Calculated properties

bare non-crystalline InGaZnO<sub>4</sub>, surface Zn atom (bonded to 3 O, and to N of the adsorbate; 1.5 Å below the adsorbate-free surface's top heavy atom) beside intact adsorbed SiH3(NMe2), coverage 0.86 per nm² by HSE06 ΔSCF on r²SCAN+rVV10 geometries (remark: its lab check passed, but had no case like this; one small patch, and a learned potential made the glass; at best metastable, as a reacted form is lower) -> Zn 2p3/2 chemical shift referenced to the substrate's own Zn 2p3/2 line 0.14 eV
α-In<sub>2</sub>Se<sub>3</sub>/α-In<sub>2</sub>Se<sub>3</sub> bilayer (top layer fourfold side up, bottom layer fourfold side down, stacking AbBcA BaCcB), under a vertical pressure of 2 GPa, sites lettered from the bottom, anions in capitals by rev-vdW-DF2 with spin-orbit coupling (remark: not checked against measurements; a layer's own planes slip at some shifts, so it may keep its form only by symmetry) -> computed band-gap energy 0.29 eV
CH<sub>3</sub>CH<sub>2</sub>CH<sub>2</sub>(a) → CH<sub>3</sub>CHCH<sub>2</sub>(a) + H(a) on NiAl(110)-Al/Ni by rev-vdW-DF2 -> r(C···H) of the scissile bond in the transition structure 1.57 Å, imaginary frequency of the transition state (magnitude, rigid slab) 654 cm-1, Q<sub>ads</sub>^TS (Bader, net) -0.49 e, zero-point vibrational energy correction to the forward reaction barrier -0.12 eV
hydroxylated α-Al<sub>2</sub>O<sub>3</sub>(0001) termination with 15.3 μ-OH/nm², surface O atom (bonded to H and 2 Al, and to Zr of the adsorbate; donating 2 H bonds to O; level with the adsorbate-free surface's top heavy atom; one of 3 alike) beside intact adsorbed ZrCl4, coverage 0.73 per nm² by r²SCAN on r²SCAN+rVV10 geometries -> ground-state partial charge on O from Bader analysis -1.48 e, q<sub>Bader</sub>(O) with the core hole (hole charge included) -0.94 e, range (max − min) of O 1s shifts over like atoms in the initial-state approximation 0.29 eV
cubic indium sesquioxide, (C<sub>O</sub>–H<sub>i</sub>) defect complex, charge -1, C1 symmetry, local vibrational mode: the 2nd highest of 4, a bend or wag of H across its bond to C by RPBE at r²SCAN's lattice -> ω<sub>harm</sub> 907 cm-1
second transition state in the aqueous cleavage of the Zr-O bond of Zr(OH)3-OSi(OH)3 (a cluster model of a silicate of Zr) by H2O2 (keeping its O-O bond), 3 further explicit waters, etchant at 1 mol/L, a path on which the metal first binds the new group; at this point: 3 H transfers by B3LYP-D4/C-PCM -> Zr(central)–O(leaving) bond length 2.070 Å, abs(ν<sub>imag</sub>) 522 cm-1
lone sodium atom on a free-standing one-layer InSe membrane with one missing Se atom in the top face, where it lands from above, in a periodic sheet of 63 atoms by r²SCAN+rVV10 -> HOMO energy relative to the vacuum level on the atom's side -4.20 eV, lowest unoccupied molecular orbital (LUMO) energy with respect to the vacuum on the atom's side of the sheet -3.71 eV
periodic (100) heterostructure of rutile-structured TiO<sub>2</sub> and ZrO<sub>2</sub>, 2 and 1 cation planes in turn, stress-free, space group Pnn2 by r²SCAN+rVV10 (remark: not checked against measurements; the rutile cell can't hold a distortion that may lower it) -> average Ti bond length 1.947 Å, min. Ti bond length 1.861 Å, effective CN of Ti atoms 5.4, maximum atomic displacement of Ti relative to its ideal position 0.18 Å, average Zr bond length 2.079 Å, min. Zr bond length 2.059 Å
amorphous Si<sub>2</sub>N<sub>2</sub>O surface carrying 1.7 × 10¹⁴ NH<sub>2</sub>, 3.4 × 10¹⁴ OH and 3.4 × 10¹⁴ NH per cm², band of the Si-N stretch of NH2 bonded to Si (mixed with the motion of the slab's own bonds; antisymmetric Si-N stretch of NH bonded to two Si; 3 modes per cell), 1.2 nm² cell by r²SCAN+rVV10 (remark: such values missed their lab check in r2SCAN+rVV10; one small patch, and a learned potential made the glass) -> intensity-weighted average harmonic wavenumber 881 cm-1
aluminium phosphide (AlP) [F-43m], screw-oriented perfect dislocation, Burgers vector 1/2⟨110⟩, line along ⟨110⟩, core structure: glide set, reconstructed with a double period, dipole array with cores 19 Å apart by HSE06 on r²SCAN geometries (remark: the same calculation in r2SCAN missed its lab check) -> excess core energy per unit length over the most stable r2SCAN core structure 0.036 eV/Å
non-crystalline In–Ga–Zn oxide with [In]:[Ga]:[Zn] = 10:1:1, O atom (neighbours In at 2.09 Å (which has 5 O), In at 2.13 Å (4 O), Zn at 2.17 Å (4 O), In at 2.39 Å (5 O); 1.39 Å from the defect) at an O vacancy (charge +2; the missing O was bonded to 4 In; nearest metals In at 2.1 Å, In at 2.4 Å, In at 2.6 Å, In at 2.6 Å and Zn at 3.4 Å), 1 eV broadening, energy scale calibrated to ZnO's measured peak by r²SCAN with half a core hole (remark: not checked against measurements; a learned potential made the glass) -> maximum cross-section σ<sub>max</sub> of the 1st of 2 O K-edge absorption peaks 1.22 Mb, X-ray absorption cross-section σ at the 2nd of 2 O K-edge peaks 0.92 Mb
the aqueous equilibrium [Co(NH3)4(H2O)2]³⁺ ⇌ [Co(NH3)4(OH)(H2O)]²⁺ + H⁺ by r²SCAN-D4/SMD//B3LYP-D4 with 12 explicit outer waters (remark: the same calculation in ωB97M-V/SMD missed its lab check; the method's mean absolute error on like measurements is 2.6 log units) -> pKa value at 25 °C 2.6
amorphous In-Ga-Zn oxide (In:Ga:Zn = 1:1:2), O atom (bonded to 1 In, 1 Ga and 2 Zn; 3.37 Å from the defect) at interstitial H (charge -1; as a hydroxyl; nearest metals In at 2.5 Å, In at 2.6 Å, In at 2.8 Å, Zn at 2.8 Å and Ga at 3.0 Å) by r2SCAN meta-GGA (remark: such values missed their lab check; a learned potential made the glass; metals trap two of the electrons, and in HSE06 such forms are almost never as stable as charge +1; includes a lasting rearrangement of the glass) -> electric quadrupole coupling constant C_Q of the O-17 nucleus 3.38 MHz, quadrupolar asymmetry parameter η<sub>Q</sub> 0.41
gas-phase electron-impact dissociative ionization e + SiHBr<sub>3</sub> → SiHBr<sub>2</sub>⁺ + Br + 2e by r²SCAN-D4//ωB97X-D3(BJ) (remark: not checked against measurements) -> thermochemical threshold E<sub>th</sub>(0 K) 11.54 eV
Σ37 (750)[001] symmetric tilt grain boundary in bcc Nb by r2SCAN meta-GGA -> nearest-neighbour Nb–Nb spacing (minimum) 2.57 Å
non-crystalline In–Ga–Zn oxide with [In]:[Ga]:[Zn] = 3:2:1, O atom (bonded to 3 In; 2.92 Å from the defect) at interstitial H (charge -1; as H on metal; nearest metals Ga at 1.6 Å, In at 2.5 Å, In at 2.7 Å, Ga at 3.2 Å and Ga at 3.3 Å) by LAK on r²SCAN geometries (remark: such values missed their lab check; a learned potential made the glass; usually not the lowest form at this charge; includes a lasting rearrangement of the glass) -> electric quadrupole coupling constant C_Q of the O-17 nucleus 5.80 MHz
gaseous SiBr2Cl2, 10 Pa in 100 Pa of N2 by unimolecular rate theory on PBE0-D3(BJ) (remark: the same calculation in ωB97M-V missed its lab check on main-group rates) -> log10 of the upper limit to the total single-step unimolecular decomposition rate in s⁻¹ at 100 °C -34.1, log10 of the upper limit to the total single-step unimolecular decomposition rate in s⁻¹ at 200 °C -23.7, log10 of the upper limit to the total single-step unimolecular decomposition rate in s⁻¹ at 300 °C -17.1, log10 of the upper limit to the total single-step unimolecular decomposition rate in s⁻¹ at 400 °C -12.5
dissociative attachment process e + GaH<sub>2</sub>(PH<sub>3</sub>) → H⁻ + GaH(PH<sub>3</sub>) in the gas phase by r²SCAN-D4//ωB97X-D3(BJ) (remark: not checked against measurements) -> thermochemical threshold E<sub>th</sub>(0 K) 1.44 eV
OSG (SiCOH) with two methyl groups per three Si atoms (modeled as Si<sub>27</sub>C<sub>18</sub>O<sub>45</sub>H<sub>54</sub>), one H2O molecule, at one cell's lowest site, centred 2.75 Å from the nearest atom of the undisturbed glass, closest contact H to O 2.10 Å by r²SCAN on r²SCAN+rVV10 geometries (remark: not checked against measurements; the glass is a bond-switching model) -> E(host + dissolved gas) − E(host) − E(free gas) -0.43 eV
amorphous HfO<sub>2</sub> surface bearing 6.7 OH groups per nm², trichloro(cyclopentadienyl)hafnium adsorbed on a full inhibitor layer of bis(dimethylamino)dimethylsilane (bound by SiMe2(NMe2)2 + H* → SiC4H12N* + C2H7N; 1.7 per nm²), less one molecule per cell,, 1.19 nm² cell by transition-state theory on r²SCAN+rVV10 (remark: not checked against measurements; one patch of a glass that a learned potential made; with estimated vibrations) -> Arrhenius activation energy of molecular desorption at 250 °C 1.23 eV, lg(A/s⁻¹) for desorption of the undissociated molecule, T = 250 °C 19.8, log10 of the first-order rate constant for molecular desorption in s⁻¹ at 150 °C 5.1, log10 of the first-order rate constant for molecular desorption in s⁻¹ at 250 °C 7.9, log10 of the first-order rate constant for molecular desorption in s⁻¹ at 350 °C 9.8
pseudomorphic Al<sub>0.25</sub>Ga<sub>0.75</sub>As/GaAs(001), Ga atom (bonded to 4 As at 2.46 Å; 0.7 Å into the Al0.25Ga0.75As from the interface) in a stack by PBEsol ΔSCF on HSE06 geometries (remark: atoms' shifts narrowly missed their lab check; one small model of the interface; the alloy is an ordered stand-in; includes this model's interface dipole) -> gallium 2p binding energy minus its average over the interior of the GaAs 0.03 eV, Ga 2p XPS shift (initial-state part, referenced to the average peak position inside the GaAs) 0.02 eV, Ga 2p binding-energy shift due to final-state effects (reference: average line inside the GaAs) 0.01 eV
CH<sub>3</sub>CH<sub>2</sub>CH<sub>3</sub>_ads on cobalt (0001) by RPBE//rev-vdW-DF2 (remark: the same calculation in rev-vdW-DF2 missed its lab check) -> chemisorption or physisorption energy (negative if bound) 0.23 eV, formation energy ΔE<sub>f</sub> with respect to gaseous CH<sub>4</sub> and H<sub>2</sub> 1.83 eV
TaN(001)/amorphous HfO<sub>2</sub>/TaN(001), Ta atom (bonded to 6 N at 2.12 to 2.41 Å; 2.0 Å into the electrode from the electrode's outer plane) in a stack by PBEsol ΔSCF on r²SCAN geometries (remark: atoms' shifts narrowly missed their lab check; one small model of the interface) -> Ta 4f XPS binding energy difference (solid vs. Fermi level minus gas-phase TaF<sub>5</sub> vs. vacuum level) -11.60 eV, Ta 4f core-level shift (CLS) with respect to the mean line inside the electrode -0.27 eV, Ta 4f XPS shift (initial-state part, referenced to the average peak position inside the electrode) -0.36 eV, core-hole screening contribution to the Ta 4f binding energy shift from the average line position inside the electrode 0.09 eV
ceria (cerium(IV) oxide), N<sub>i</sub> center by DD-RSH-CAM (remark: a lower state may be missing; a further charge may be stable; this method missed its lab check) -> highest stable charge state 3 e